Computed values

According to PBEsol, Al<sub>Sb</sub><sup>0</sup> (site 2 of 2) in Al<sub>7</sub>As<sub>4</sub>Sb<sub>3</sub> (Imm2) (28-atom simulation cell, with respect to the elemental phases) has a defect formation energy of 2.61 eV.

At the PBEsol level, the (10-10) facet of GdNiAl (P-62m) (d<sub>slab</sub> = 11.8 Å) shows a work function of 3.00 eV.

According to PBEsol, Mn<sub>Ca</sub><sup>0</sup> (site 3 of 5) in Ca<sub>5</sub>MnP<sub>4</sub> (Cm) (30-atom simulation cell, with respect to the elemental phases) (remark: not the ground state) has a defect formation energy of 2.72 eV.

According to PBEsol, Er<sub>Bi</sub> in Bi<sub>2</sub>Si<sub>3</sub>O<sub>9</sub> (P6<sub>3</sub>/m) (site fraction 1/4) has a substitutional energy of -4.96 eV.

According to PBEsol, the (100) facet of GaB<sub>2</sub>P<sub>3</sub> (Imm2) (d<sub>slab</sub> = 6.7 Å) has a VBM depth below vacuum of 5.47 eV.

According to r²SCAN, a (010) film of BaSr2FeO5 (about 12 Å thick (on the ordered crystal's own axes)) has a maximum atom-resolved spin moment of 3.679 μ_B.

At the BLYP level, V<sub>O</sub><sup>0</sup> (next to 1 Sn and 3 Zn) in ordered Zn<sub>2</sub>Sn<sub>0.5</sub>Ge<sub>0.5</sub>O<sub>4</sub> (C2/m) (28-atom simulation cell, with respect to the elemental phases) (remark: doubtful: it includes the strain energy of another functional's geometry) shows a defect formation energy of 3.15 eV.

At the OFR2 level, the (100) facet of CoPTe (P2<sub>1</sub>/c) (d<sub>slab</sub> = 11.5 Å) (remark: doubtful: it includes the strain energy of another functional's geometry) shows a γ<sub>surf</sub> of 0.49 J/m2.

According to rev-vdW-DF2, NiC2N2SeS (Cm) has a polycrystalline shear modulus in the Voigt-Reuss-Hill approximation of 12.92 GPa, a Hill Young's modulus E<sub>H</sub> of 33.37 GPa, a maximum atom-resolved spin moment of 1.250 μ_B, a mixing enthalpy with respect to C2/m NiC<sub>2</sub>N<sub>2</sub>S<sub>2</sub> and C2/m NiC<sub>2</sub>N<sub>2</sub>Se<sub>2</sub> of 1.837 meV per atom and a VRH Poisson's ratio of 0.292.

According to PET-OMat-S (machine-learned potential), Ca<sub>3</sub>Ir<sub>2</sub>B (C2/c) has a cell volume per atom of 22.3 Å³/atom.

According to WC, the (101) facet of NbIr (P4/mmm) (d<sub>slab</sub> = 11.4 Å) (remark: doubtful: the cells may differ in a second way, such as a distortion that only some of them made, so their differences needn't come from the stated change) has a density of states within about 0.2 eV of the Fermi energy of 0.641 states/eV per atom.

According to PET-MAD-S 1.6 (machine-learned potential), Ta substituting for Ti (14-fold site) in Ti2Ni2Cu2InAl (P-4m2) (1 in 8) has a substitutional energy of 0.89 eV.

At the HSE06 level, the (11-20) facet of SrPdSb (P6<sub>3</sub>/mmc) (d<sub>slab</sub> = 9.0 Å) shows a density of states within about 0.4 eV of the Fermi energy of 0.533 states/eV per atom.

At the PBEsol level, Ni<sub>Ir</sub> in RuIr (I4<sub>1</sub>/amd) (site fraction 1/16) (remark: doubtful) shows a substitutional energy of 0.47 eV.

According to r²SCAN, V<sub>O</sub><sup>0</sup> in Lu<sub>5</sub>Si<sub>3</sub>O (Fmmm) (supercell of 36 atoms) has a density of states within about 0.4 eV of the Fermi energy of 0.591 states/eV per atom.

At the HSE06+D3(BJ) level, As substituting for P (site 2 of 5) in SbP5 (Cm) (1 in 30) (remark: doubtful: it includes the strain energy of another functional's geometry) shows a substitutional energy of 0.07 eV.

At the HLE17 level, the (10-10) facet of GaAl<sub>5</sub> (P-3m1) (d<sub>slab</sub> = 7.4 Å) shows a work function of 4.91 eV.

At the PBEsol level, Mn<sub>2</sub>Fe<sub>4</sub>CoNi<sub>2</sub>Pd<sub>3</sub> (Pmm2) shows a mean interatomic distance between palladium and its 12 nearest neighbouring atoms of 2.634 angstrom.

According to PBEsol, F substituting for O (site 1 of 6) in TaNbO5 (C2) (1 in 30) (remark: doubtful) has a total spin moment m<sub>s</sub> of the cell of 0.435 μ_B and a maximum atom-resolved spin moment of 0.033 μ_B.

According to PBEsol, the (11-20) facet of NiBiTe (P3m1) (d<sub>slab</sub> = 4.0 Å) has a γ<sub>surf</sub> of 0.57 J/m2.

According to r²SCAN, V<sub>O</sub><sup>0</sup> (site 3 of 3) in LaTeO<sub>4</sub>F (C2/m) (28-atom simulation cell, with respect to the elemental phases) has a defect formation energy of 1.16 eV.

According to HSE06, a film with its surfaces parallel to the (001) planes of Ni<sub>2</sub>PtF<sub>8</sub> (slab thickness of about 8 Å, indexed in the ordered cell, F atoms nearest the surface replaced with H) has an E<sub>vac</sub> − E<sub>CBM</sub> of 3.20 eV.

According to PBEsol, the (010) facet of NbW<sub>2</sub> (Cmmm) (d<sub>slab</sub> = 13.5 Å) has a γ<sub>surf</sub> of 3.08 J/m2.

According to HSEsol, La substituting for Y in Y2IrAl3 (P63/mmc) (1 in 12) has a density of states within about 0.4 eV of the Fermi energy of 0.302 states/eV per atom.